DFT results

[r2SCAN] ZrNbNi12Sb2 in I4/mmm: elastic constant C33 = 284.9 GPa, elastic constant C44 = 102.1 GPa, Poisson's ratio (Hill average) = 0.317, longitudinal speed of sound in a polycrystal = 5.668 km/s, transverse speed of sound in a polycrystal = 2.935 km/s, elastic Debye temperature = 421.4 K
[rSCAN] GaIn₃S₂Te₂ in #22, at 6 GPa: calculated band gap = 0.00 eV
[HSE06] GdLi₃Sb₂ in #164, on the lattice of Li3AcSb2: largest spin moment on one atom = 6.907 μB
[PET-OMAD-S (machine-learned potential)] Ag₄Ba₂CuGe₃ in #115, +1% biaxial strain in the (001) plane: volume = 22.0 Å³/atom
[PBEsol] Al₂As₂GaP in #44, -2% biaxial strain in the (100) plane: longest distance from As to its first shell of neighbours = 2.434 Å, strain normal to the (100) plane = 1.337 %
[BEEF-vdW] La2Ag3Au in Pmm2: density of states within about 0.2 eV of the Fermi level = 0.940 states/eV per atom
[BEEF-vdW] HfS₄Se₄Sn₂Zr in #12: calculated smallest direct gap = 0.159 eV
[HSE06] Mo₄Nb₅ in #164: volume = 16.6 Å³/atom
[r2SCAN] CoFe₂Mn₄Ni₃Pd₂ in #107: net magnetic moment = 2.16 μB/atom
[PET-OMat-S+D3(BJ) (machine-learned potential)] Cd₂S₂Te₃Zn₃ in #160, +1% biaxial strain in the (0001) plane: volume = 27.3 Å³/atom
[r²SCAN+D3(BJ)] silver(I) tricyanomethanide in #46: formation energy = 0.44 eV/atom
[r2SCAN] Ca₂O₆RhZn in #12: density = 4.943 g/cm³, mean distance to the nearest neighbour = 2.015 Å, lattice constant a = 9.412 Å, lattice constant b = 5.443 Å, lattice constant c = 5.517 Å, β of the conventional cell = 125.0 °